Relaxed structures from a DFT study of interstitial H near the interface of amorphous HfO2 on monolayer MoS2

They can include metastable forms and reference structures, such as a clean host or a free molecule. Learned potentials proposed many of the starting structures, and made any amorphous part.

A periodic cell (H9Hf46Mo16O96S32, charge +1), relaxed in r2SCAN+rVV10:
199
Lattice="12.6898 0 0 0 10.9897 0 0 0 19.6023" pbc="T T T"
S 1.38 1.454 1.538
S 4.527 1.461 1.544
S 7.693 1.456 1.504
S 10.902 1.463 1.531
S 6.11 4.194 1.523
S 9.313 4.178 1.517
S 12.492 4.183 1.525
S 1.385 6.942 1.516
S 7.699 6.942 1.493
S 10.899 6.925 1.474
S 4.518 6.963 1.55
S 2.972 9.711 1.526
S 9.31 9.725 1.49
S 12.505 9.704 1.479
S 2.952 4.195 1.565
S 6.112 9.719 1.551
Mo 9.297 6.031 3.04
Mo 7.714 8.777 3.046
Mo 10.909 8.771 3.013
Mo 2.951 0.54 3.105
Mo 6.122 0.549 3.095
Mo 9.291 0.546 3.058
Mo 12.478 0.522 3.075
Mo 1.368 3.277 3.113
Mo 4.544 3.285 3.107
Mo 7.712 3.287 3.064
Mo 10.896 3.29 3.091
Mo 2.957 6.033 3.103
Mo 6.126 6.036 3.07
Mo 12.481 6.028 3.062
Mo 1.38 8.776 3.061
Mo 4.541 8.787 3.101
S 1.342 1.43 4.646
S 10.865 1.436 4.634
S 7.715 1.465 4.634
S 6.145 4.214 4.635
S 9.295 4.217 4.624
S 12.47 4.22 4.648
S 4.557 6.949 4.649
S 1.365 6.952 4.638
S 7.724 6.955 4.607
S 10.873 6.952 4.579
S 6.149 9.693 4.647
S 9.319 9.666 4.555
S 12.477 9.662 4.592
S 4.54 1.453 4.667
S 2.966 4.203 4.675
S 2.946 9.687 4.652
H 8.996 10.105 6.67
H 11.292 7.398 6.954
O 2.461 1.974 7.216
H 9.015 3.381 7.151
O 12.069 2.549 7.335
O 11.901 10.63 7.288
H 6.29 5.402 7.404
O 12.153 7.471 7.386
O 9.144 10.773 7.35
Hf 10.73 1.167 7.538
O 6.677 6.284 7.546
O 1.577 4.723 7.613
O 3.625 6.607 7.576
O 5.319 3.845 7.753
O 4.295 9.746 7.834
O 8.945 2.794 7.925
O 1.898 9.725 7.99
Hf 3.591 4.72 8.218
Hf 3.082 0.463 8.316
O 5.148 1.053 8.256
Hf 1.045 2.809 8.337
O 11.043 4.925 8.387
Hf 12.653 9.252 8.428
O 7.542 8.955 8.463
Hf 6.566 2.56 8.639
Hf 0.106 5.789 8.568
Hf 3.257 8.163 8.658
Hf 5.962 10.184 8.85
O 1.302 7.459 9.089
O 7.484 0.651 9.245
Hf 7.179 7.027 9.249
O 1.019 1.075 9.31
O 10.457 0.696 9.44
O 9.092 6.383 9.405
O 10.688 8.818 9.407
Hf 9.086 10.04 9.389
O 3.005 3.171 9.536
O 7.444 4.368 9.551
Hf 9.582 4.354 9.612
O 5.272 8.04 9.601
O 0.69 4.224 9.985
O 3.629 5.581 10.096
O 3.143 0.141 10.322
O 12.157 6.508 10.43
O 0.438 9.644 10.388
O 5.93 2.51 10.513
O 11.139 3.165 10.579
O 3.046 8.25 10.814
O 8.417 8.513 10.823
O 5.782 10.549 10.79
Hf 10.182 7.319 10.908
O 8.56 2.633 11.005
O 6.499 6.207 11.09
Hf 1.144 0.47 11.198
Hf 0.882 7.854 11.194
Hf 10.307 1.543 11.314
Hf 2.793 4.019 11.344
Hf 4.6 6.885 11.339
O 8.869 10.905 11.307
Hf 7.1 1.046 11.412
O 10.227 5.305 11.386
Hf 6.799 4.145 11.529
Hf 12.166 4.663 11.632
Hf 4.017 10.133 11.836
O 1.459 5.541 11.962
O 1.747 2.288 12.078
O 11.619 8.213 12.12
O 12.032 0.731 12.22
O 4.807 4.348 12.2
O 5.217 8.564 12.502
O 2.069 10.239 12.531
Hf 8.235 9.278 12.735
O 6.812 2.422 13.027
O 8.159 4.656 13.015
O 9.254 7.374 12.959
O 4.5 0.531 13.095
O 1.476 7.91 13.08
O 3.718 6.566 13.203
O 7.131 10.875 13.18
O 9.79 1.674 13.301
O 12.297 3.589 13.374
O 9.928 9.811 13.522
O 2.72 4.052 13.633
O 12.188 6.161 13.696
Hf 1.75 6.086 14.015
Hf 11.028 7.934 14.015
Hf 11.151 0.338 14.145
Hf 1.302 2.598 14.113
O 5.992 5.97 14.185
Hf 8.509 2.998 14.269
Hf 5.881 0.876 14.436
Hf 4.59 4.495 14.376
Hf 8.039 6.258 14.36
Hf 5.004 7.772 14.364
O 7.198 8.298 14.373
Hf 1.579 9.455 14.404
O 12.218 9.564 14.564
O 1.703 0.531 14.703
O 3.502 9.099 15.007
O 4.774 2.531 15.068
O 9.994 6.194 15.116
Hf 11.543 4.773 15.189
O 0.919 4.569 15.342
O 12.442 1.765 15.353
O 1.333 7.541 15.436
O 7.516 1.775 15.54
O 10.166 3.26 15.462
O 7.799 4.508 15.495
O 3.409 5.805 15.502
O 5.773 10.275 15.684
O 10.18 0.513 15.833
O 9.722 8.746 15.932
O 2.282 2.623 16.1
O 5.34 7.782 16.363
O 11.946 6.486 16.492
O 7.872 6.873 16.454
Hf 7.234 8.859 16.53
O 5.273 4.478 16.596
Hf 1.337 0.826 16.731
O 1.196 9.692 16.803
Hf 4.12 9.521 16.935
Hf 11.203 2.092 17.029
Hf 4.261 2.535 17.047
Hf 10.103 7.108 17.104
H 0.234 10.014 17.091
O 3.328 0.455 17.236
O 11.824 4.063 17.168
Hf 1.222 4.01 17.302
Hf 7.186 5.054 17.319
Hf 0.756 7.633 17.289
O 8.072 10.55 17.254
Hf 10.18 10.203 17.412
O 12.053 0.13 17.457
Hf 7.715 1.566 17.514
Hf 3.809 6.005 17.455
O 3.068 7.97 17.718
O 5.757 1.57 17.874
O 1.642 5.918 17.925
O 11.529 8.489 17.896
O 0.572 2.229 18.015
O 3.251 4.015 18.047
O 9.732 1.306 18.193
O 7.788 3.436 18.17
O 9.156 5.638 18.219
O 5.832 9.281 18.177
O 8.868 8.463 18.268
O 5.676 6.106 18.502
H 9.536 4.88 18.678
H 6.102 10.031 18.724
H 5.862 6.961 18.914
H 8.636 8.254 19.179

A periodic cell (H9Hf46Mo16O96S32, net moment 1 μB), relaxed in r2SCAN+rVV10:
199
Lattice="12.6898 0 0 0 10.9897 0 0 0 19.6023" pbc="T T T"
S 1.426 1.463 1.539
S 4.571 1.472 1.546
S 7.736 1.462 1.506
S 10.947 1.469 1.54
S 6.157 4.199 1.534
S 9.359 4.181 1.524
S 12.537 4.185 1.527
S 1.431 6.947 1.515
S 7.743 6.946 1.497
S 10.943 6.924 1.477
S 3.019 9.721 1.525
S 6.159 9.728 1.547
S 9.356 9.726 1.494
S 12.554 9.71 1.476
S 3.001 4.204 1.571
S 4.564 6.977 1.561
Mo 9.341 6.031 3.042
Mo 7.751 8.782 3.044
Mo 10.963 8.772 3.008
Mo 2.995 0.549 3.101
Mo 12.527 0.521 3.072
Mo 6.165 0.554 3.093
Mo 9.328 0.552 3.056
Mo 1.416 3.284 3.113
Mo 4.587 3.294 3.111
Mo 7.757 3.292 3.067
Mo 10.938 3.297 3.095
Mo 3.001 6.039 3.104
Mo 6.169 6.042 3.075
Mo 12.528 6.031 3.059
Mo 1.427 8.782 3.055
Mo 4.589 8.801 3.099
S 9.368 9.667 4.545
S 1.387 1.436 4.637
S 10.905 1.437 4.632
S 7.757 1.469 4.631
S 6.191 4.22 4.636
S 9.339 4.221 4.626
S 12.517 4.226 4.644
S 1.41 6.96 4.631
S 4.602 6.962 4.644
S 7.77 6.962 4.603
S 10.921 6.956 4.572
S 2.991 9.697 4.644
S 6.195 9.703 4.644
S 12.528 9.664 4.584
S 4.584 1.459 4.662
S 3.011 4.213 4.676
H 8.989 10.072 6.658
H 11.388 7.399 6.841
H 8.966 3.379 7.136
O 2.464 1.984 7.244
O 11.903 10.631 7.294
O 12.042 2.547 7.38
H 6.285 5.403 7.373
O 12.184 7.474 7.386
O 9.135 10.724 7.356
Hf 10.711 1.154 7.48
O 6.678 6.274 7.548
O 1.566 4.712 7.628
O 3.624 6.583 7.599
O 5.319 3.831 7.77
O 4.3 9.735 7.846
O 8.906 2.807 7.923
O 1.904 9.721 8.001
Hf 3.581 4.691 8.22
Hf 3.092 0.462 8.318
O 5.159 1.044 8.26
Hf 1.03 2.802 8.356
O 11.035 4.949 8.389
Hf 12.662 9.251 8.422
O 7.547 8.922 8.508
Hf 6.577 2.557 8.638
Hf 0.109 5.791 8.576
Hf 3.261 8.15 8.662
Hf 5.972 10.171 8.848
O 1.305 7.454 9.106
O 7.487 0.635 9.249
O 1.015 1.062 9.32
Hf 7.17 6.983 9.263
O 10.432 0.7 9.402
O 9.1 6.404 9.431
O 10.702 8.815 9.433
Hf 9.09 10.021 9.395
O 2.997 3.151 9.556
O 7.436 4.403 9.56
Hf 9.579 4.374 9.607
O 5.266 8.011 9.604
O 0.673 4.223 9.987
O 3.629 5.551 10.106
O 3.146 0.128 10.324
O 0.43 9.641 10.39
O 5.938 2.506 10.512
O 12.165 6.516 10.453
O 11.131 3.179 10.561
O 3.046 8.235 10.823
O 5.784 10.54 10.785
Hf 10.205 7.327 10.937
O 8.447 8.512 10.879
O 8.551 2.631 10.971
O 6.493 6.199 11.119
Hf 1.147 0.461 11.2
Hf 10.301 1.549 11.249
Hf 0.88 7.867 11.206
Hf 4.589 6.86 11.343
O 8.874 10.904 11.314
Hf 7.098 1.037 11.414
Hf 2.815 3.992 11.369
O 10.229 5.308 11.396
Hf 6.797 4.139 11.541
Hf 12.169 4.657 11.645
Hf 4.029 10.11 11.829
O 1.469 5.497 11.983
O 1.75 2.261 12.085
O 12.004 0.717 12.194
O 4.811 4.328 12.213
O 11.636 8.217 12.19
O 5.245 8.543 12.478
O 2.07 10.2 12.51
Hf 8.27 9.285 12.773
O 6.812 2.416 13.027
O 8.151 4.657 13.034
O 9.269 7.36 13.017
O 4.51 0.516 13.079
O 1.462 7.871 13.093
O 9.74 1.707 13.248
O 3.727 6.553 13.219
O 7.142 10.866 13.19
O 12.289 3.549 13.364
O 9.985 9.803 13.535
O 2.738 4.005 13.645
O 12.168 6.111 13.691
Hf 1.761 6.041 14.029
Hf 11.049 0.462 14.103
Hf 1.307 2.559 14.13
Hf 10.996 7.843 14.083
O 5.997 5.93 14.206
Hf 8.467 3.007 14.292
Hf 5.059 7.749 14.34
Hf 4.594 4.449 14.425
Hf 8.029 6.252 14.405
O 7.199 8.289 14.408
Hf 1.679 9.415 14.4
Hf 5.869 0.834 14.456
O 1.708 0.496 14.677
O 12.235 9.59 14.753
O 3.567 9.068 14.869
O 4.759 2.477 15.098
O 9.981 6.126 15.145
Hf 11.545 4.721 15.188
O 12.408 1.713 15.296
O 0.912 4.506 15.338
O 10.159 3.206 15.442
O 1.345 7.503 15.42
O 7.492 1.754 15.547
O 7.79 4.501 15.519
O 3.378 5.72 15.519
H 12.172 9.792 15.72
O 5.706 10.244 15.679
O 10.116 0.487 15.81
O 9.933 8.667 15.894
O 2.244 2.551 16.107
O 11.978 6.482 16.447
O 5.237 7.756 16.372
O 7.841 6.883 16.485
O 5.277 4.452 16.599
Hf 7.069 8.834 16.628
Hf 1.313 0.676 16.715
O 1.648 9.628 16.665
Hf 3.903 9.456 16.897
Hf 11.207 2.018 17.012
Hf 4.235 2.439 17.08
Hf 10.17 7.067 17.141
O 11.806 4.011 17.156
O 8.055 10.484 17.179
O 3.354 0.487 17.288
Hf 1.198 3.92 17.308
Hf 0.827 7.658 17.3
O 12.066 10.979 17.251
Hf 7.197 5.027 17.355
Hf 10.19 10.148 17.414
Hf 7.728 1.51 17.521
Hf 3.788 5.91 17.477
O 3.049 7.845 17.809
O 5.793 1.554 17.902
O 1.605 5.849 17.871
O 11.596 8.422 17.943
O 0.494 2.116 17.981
O 7.868 3.387 18.121
O 3.224 3.93 18.058
O 9.769 1.18 18.199
O 9.156 5.619 18.234
O 5.646 9.353 18.171
O 8.924 8.462 18.261
O 5.66 6.014 18.513
H 9.518 4.872 18.727
H 5.85 10.147 18.684
H 5.793 6.691 19.188
H 8.779 8.301 19.201

A periodic cell (H9Hf46Mo16O96S32, charge -1), relaxed in r2SCAN+rVV10:
199
Lattice="12.6898 0 0 0 10.9897 0 0 0 19.6023" pbc="T T T"
S 1.361 1.104 1.528
S 4.506 1.105 1.541
S 7.675 1.112 1.505
S 10.874 1.103 1.516
S 6.082 3.856 1.522
S 9.287 3.85 1.495
S 12.474 3.851 1.505
S 1.366 6.603 1.519
S 7.674 6.587 1.536
S 10.873 6.6 1.48
S 2.953 9.357 1.538
S 9.272 9.358 1.508
S 12.479 9.35 1.491
S 2.934 3.847 1.555
S 4.494 6.61 1.569
S 6.104 9.338 1.552
Mo 9.285 5.684 3.05
Mo 10.879 8.434 3.035
Mo 2.93 0.19 3.106
Mo 6.102 0.189 3.087
Mo 9.269 0.195 3.063
Mo 12.46 0.182 3.069
Mo 1.348 2.932 3.098
Mo 4.522 2.934 3.105
Mo 7.691 2.946 3.056
Mo 10.874 2.952 3.06
Mo 2.929 5.682 3.106
Mo 6.1 5.679 3.091
Mo 12.458 5.69 3.055
Mo 1.357 8.431 3.075
Mo 4.524 8.435 3.116
Mo 7.694 8.43 3.081
S 1.323 1.093 4.647
S 7.689 1.121 4.624
S 10.851 1.118 4.612
S 6.125 3.849 4.641
S 9.283 3.864 4.612
S 12.448 3.878 4.62
S 1.337 6.604 4.642
S 7.71 6.594 4.626
S 10.86 6.604 4.593
S 9.297 9.334 4.595
S 12.454 9.337 4.603
S 4.523 1.1 4.661
S 2.938 3.852 4.665
S 4.528 6.592 4.662
S 2.925 9.341 4.661
S 6.124 9.35 4.664
H 9.011 10.118 6.661
H 11.223 7.465 7.003
H 8.982 3.413 7.107
O 2.506 2.044 7.169
O 11.961 10.685 7.237
O 12.089 2.591 7.302
O 12.13 7.539 7.327
O 9.185 10.803 7.317
H 6.305 5.478 7.438
Hf 10.769 1.19 7.502
O 1.631 4.784 7.556
O 6.687 6.365 7.561
O 3.672 6.671 7.601
O 5.358 3.916 7.774
O 4.351 9.837 7.782
O 8.917 2.858 7.904
O 1.938 9.811 7.92
Hf 3.63 4.779 8.247
Hf 3.131 0.54 8.28
O 5.201 1.136 8.26
Hf 1.077 2.873 8.29
O 11.03 5.023 8.275
Hf 0.005 9.297 8.389
Hf 0.12 5.845 8.491
O 7.572 9.027 8.452
Hf 3.284 8.269 8.608
Hf 6.617 2.631 8.668
Hf 5.998 10.254 8.861
O 1.323 7.529 8.981
O 7.536 0.713 9.241
O 1.083 1.147 9.273
Hf 7.207 7.096 9.27
O 10.498 0.75 9.402
O 9.125 6.486 9.362
O 10.73 8.9 9.36
Hf 9.117 10.107 9.384
O 3.011 3.24 9.533
Hf 9.605 4.446 9.545
O 7.467 4.479 9.564
O 5.313 8.16 9.579
O 0.641 4.286 9.853
O 3.737 5.593 10.129
O 3.218 0.179 10.268
O 12.197 6.579 10.346
O 0.516 9.704 10.322
O 11.136 3.235 10.447
O 5.985 2.579 10.539
O 3.049 8.294 10.722
O 8.462 8.595 10.804
O 5.869 10.621 10.805
Hf 10.24 7.389 10.88
O 8.588 2.709 10.959
O 6.502 6.29 11.113
Hf 0.931 7.902 11.139
Hf 1.189 0.533 11.163
Hf 10.359 1.636 11.271
O 10.263 5.369 11.316
Hf 4.605 7.027 11.313
O 8.947 10.986 11.314
Hf 7.169 1.128 11.444
Hf 2.937 4.048 11.394
Hf 12.208 4.69 11.538
Hf 6.865 4.223 11.566
O 1.502 5.576 11.891
Hf 4.093 10.298 11.867
O 1.964 2.269 12.04
O 11.712 8.301 12.02
O 12.067 0.81 12.143
O 4.876 4.282 12.261
O 5.152 8.668 12.477
O 2.138 10.303 12.471
Hf 8.298 9.348 12.739
O 9.369 7.458 12.898
O 8.24 4.752 13.032
O 1.524 7.942 13.034
O 4.638 0.711 13.059
O 6.954 2.515 13.058
O 12.51 3.539 13.096
O 3.794 6.576 13.159
O 7.215 10.961 13.207
O 9.867 1.844 13.258
O 2.724 4.144 13.638
O 9.94 9.866 13.664
O 12.198 6.228 13.784
Hf 1.742 6.111 13.962
Hf 11.142 8.074 13.959
Hf 11.168 0.479 14.142
Hf 1.355 2.636 14.053
O 7.16 8.3 14.116
O 6.047 5.994 14.201
Hf 8.622 3.139 14.318
Hf 8.093 6.411 14.35
Hf 1.652 9.549 14.345
O 12.355 9.8 14.289
Hf 4.613 4.589 14.406
Hf 5.106 7.828 14.35
Hf 5.993 1.003 14.473
O 1.801 0.619 14.641
O 3.608 9.184 14.831
O 4.825 2.622 15.09
O 10.028 6.597 15.18
O 12.477 1.822 15.271
O 10.342 3.565 15.42
O 0.835 4.693 15.354
O 1.25 7.584 15.389
O 7.931 4.654 15.529
O 3.391 5.923 15.468
O 7.568 1.944 15.619
Hf 11.53 5.207 15.56
O 10.12 0.785 15.779
O 5.812 10.484 15.77
H 11.21 8.578 15.854
O 2.269 2.727 16.037
O 7.752 7.07 16.348
O 9.019 9.275 16.278
O 5.271 7.975 16.398
O 5.302 4.654 16.551
O 1.602 9.765 16.624
Hf 1.256 0.813 16.663
Hf 3.886 9.652 16.836
Hf 7.073 9.104 16.922
Hf 11.289 2.278 16.983
Hf 4.212 2.576 17.04
O 11.87 6.698 17.022
Hf 9.921 7.604 17.128
O 3.315 0.655 17.246
Hf 0.897 7.803 17.241
Hf 1.291 4.07 17.28
O 11.899 4.199 17.339
Hf 7.206 5.262 17.291
O 12.024 0.303 17.362
Hf 3.836 6.101 17.416
Hf 10.027 10.616 17.489
Hf 7.669 1.835 17.626
O 1.708 6.027 17.805
O 3.052 8.031 17.77
O 7.94 10.834 17.887
O 5.716 1.779 17.985
O 0.637 2.298 17.984
O 3.284 4.107 18.032
O 9.226 5.817 18.031
O 9.757 1.705 18.154
O 7.69 3.687 18.312
O 10.831 8.951 18.277
O 5.421 9.728 18.272
H 9.747 5.11 18.428
O 5.678 6.253 18.507
O 8.105 8.258 18.532
H 5.605 10.636 18.568
H 5.81 7.095 18.958
H 7.932 7.555 19.165

A periodic cell (H9Hf46Mo16O96S32, charge -1), relaxed in r2SCAN+rVV10:
199
Lattice="12.6898 0 0 0 10.9897 0 0 0 19.6023" pbc="T T T"
S 1.254 1.252 1.54
S 4.405 1.256 1.542
S 7.579 1.255 1.507
S 10.777 1.258 1.534
S 5.984 4.002 1.518
S 9.187 3.993 1.512
S 12.369 3.994 1.522
S 1.261 6.746 1.52
S 7.582 6.749 1.502
S 10.773 6.738 1.492
S 2.846 9.509 1.534
S 9.181 9.515 1.526
S 12.374 9.508 1.502
S 2.826 3.992 1.559
S 4.394 6.76 1.554
S 5.992 9.5 1.552
Mo 10.785 8.573 3.043
Mo 2.829 0.339 3.11
Mo 6.002 0.342 3.092
Mo 12.358 0.329 3.089
Mo 9.17 0.352 3.075
Mo 1.246 3.079 3.111
Mo 4.42 3.085 3.103
Mo 7.588 3.091 3.06
Mo 10.773 3.098 3.083
Mo 2.832 5.83 3.103
Mo 6.004 5.835 3.073
Mo 9.176 5.837 3.053
Mo 12.357 5.835 3.068
Mo 1.256 8.577 3.073
Mo 4.418 8.584 3.107
Mo 7.586 8.575 3.071
S 7.587 1.27 4.635
S 10.75 1.261 4.637
S 6.021 4.01 4.633
S 9.172 4.017 4.622
S 12.348 4.026 4.641
S 7.599 6.749 4.619
S 10.756 6.748 4.604
S 1.245 6.75 4.644
S 9.19 9.474 4.587
S 12.358 9.473 4.612
S 1.229 1.239 4.66
S 4.422 1.253 4.663
S 2.842 4.003 4.67
S 4.432 6.743 4.651
S 2.826 9.487 4.659
S 6.019 9.496 4.658
H 9.04 10.099 6.693
H 11.228 7.48 7.019
H 9.024 3.429 7.148
O 2.498 2.078 7.207
O 12.071 2.591 7.319
O 11.924 10.693 7.252
H 6.308 5.458 7.444
O 12.126 7.557 7.363
O 9.175 10.787 7.354
Hf 10.733 1.208 7.541
O 1.606 4.806 7.6
O 6.721 6.333 7.554
O 3.646 6.664 7.636
O 5.342 3.913 7.798
O 4.328 9.841 7.8
O 8.948 2.833 7.914
O 1.919 9.832 7.959
O 5.2 1.127 8.242
Hf 3.123 0.564 8.307
Hf 1.046 2.894 8.326
Hf 3.611 4.769 8.284
O 11.023 5.02 8.32
Hf 12.67 9.327 8.415
O 7.598 8.991 8.493
Hf 0.106 5.859 8.558
Hf 3.263 8.277 8.626
Hf 6.616 2.619 8.661
Hf 6.008 10.236 8.835
O 1.295 7.562 9.042
O 7.529 0.698 9.239
O 1.058 1.16 9.29
Hf 7.229 7.051 9.275
O 10.493 0.736 9.437
O 9.145 6.474 9.435
O 10.738 8.879 9.425
Hf 9.125 10.071 9.424
O 2.984 3.243 9.578
Hf 9.625 4.44 9.609
O 7.488 4.462 9.555
O 5.325 8.136 9.556
O 0.588 4.298 9.877
O 3.753 5.582 10.164
O 3.201 0.236 10.302
O 12.204 6.572 10.439
O 0.471 9.756 10.363
O 5.973 2.565 10.52
O 11.138 3.231 10.56
O 3.075 8.346 10.734
O 5.825 10.607 10.762
O 8.477 8.56 10.887
O 8.575 2.691 10.982
Hf 10.241 7.377 10.995
O 6.51 6.264 11.106
Hf 1.187 0.578 11.189
Hf 0.874 7.977 11.174
Hf 10.335 1.606 11.306
Hf 4.635 7.047 11.291
O 8.912 10.959 11.32
Hf 7.136 1.09 11.433
O 10.271 5.359 11.388
Hf 2.99 4.034 11.453
Hf 6.867 4.195 11.559
Hf 12.23 4.711 11.633
O 1.549 5.464 11.946
Hf 4.081 10.263 11.852
O 1.843 2.346 12.095
O 11.667 8.301 12.132
O 12.074 0.847 12.178
O 4.922 4.254 12.295
O 5.245 8.66 12.491
O 2.136 10.343 12.486
Hf 8.32 9.336 12.804
O 4.615 0.702 13.023
O 6.911 2.466 13.036
O 8.21 4.727 13.03
O 1.592 7.96 12.989
O 3.803 6.582 13.112
O 9.367 7.437 13.051
O 7.168 10.91 13.182
O 9.801 1.718 13.277
O 12.345 3.583 13.351
O 12.204 6.167 13.546
O 9.975 9.894 13.616
O 2.821 4.085 13.686
Hf 1.836 6.16 13.962
Hf 11.167 8.007 14.142
Hf 11.196 0.463 14.15
Hf 1.391 2.633 14.151
O 6.051 6.003 14.193
O 12.367 9.747 14.235
Hf 8.565 3.081 14.296
Hf 4.664 4.535 14.447
Hf 8.082 6.325 14.403
Hf 5.077 7.806 14.353
O 7.228 8.36 14.387
Hf 1.68 9.557 14.366
Hf 5.956 0.955 14.461
O 1.841 0.636 14.7
O 3.646 9.197 14.843
O 4.834 2.563 15.142
Hf 11.605 4.795 15.075
O 9.953 6.019 15.142
O 0.976 4.654 15.284
O 1.388 7.65 15.312
O 12.526 1.779 15.372
O 10.261 3.253 15.395
O 3.473 5.973 15.438
O 7.605 1.804 15.537
O 7.758 4.521 15.526
O 5.83 10.385 15.694
O 10.347 0.504 15.929
O 9.844 8.607 15.865
O 2.305 2.698 16.125
O 11.922 6.8 16.112
H 12.036 9.291 16.331
O 5.331 7.899 16.367
O 7.864 6.938 16.466
O 5.218 4.581 16.584
Hf 7.22 8.988 16.615
O 1.68 9.778 16.622
Hf 1.32 0.817 16.757
Hf 3.979 9.605 16.853
Hf 11.253 2.179 17.085
Hf 4.257 2.563 17.108
O 11.839 4.252 17.096
Hf 10.1 6.967 17.096
Hf 0.696 7.908 17.151
O 3.351 0.622 17.323
Hf 1.239 4.12 17.263
Hf 7.107 5.115 17.331
Hf 10.553 9.974 17.301
O 8.223 10.614 17.301
Hf 3.764 6.125 17.427
Hf 7.771 1.625 17.523
O 12.119 0.234 17.691
O 1.565 6.091 17.741
O 3.134 8.045 17.811
O 5.777 1.558 17.864
O 0.569 2.369 18.014
O 3.227 4.145 18.064
O 5.748 9.519 18.147
O 9.679 1.927 18.199
O 9.126 5.518 18.208
O 11.503 8.168 18.173
O 8.915 8.431 18.188
O 7.47 3.5 18.259
O 5.626 6.219 18.508
H 5.934 10.405 18.5
H 9.435 4.673 18.56
H 5.801 7.102 18.859
H 8.833 8.429 19.147
